{"compound": "trigonal Zn5SeS4", "space_group": "No. 156", "system": "hole carriers", "method": "r2SCAN with spin–orbit coupling", "thermopower S with 1e+18 carriers/cm³ at 600 K [uV/K]": 497, "thermopower S with 1e+19 carriers/cm³ at 600 K [uV/K]": 304, "thermopower S with 1e+20 carriers/cm³ at 600 K [uV/K]": 151, "thermopower S with 1e+21 carriers/cm³ at 600 K [uV/K]": 49}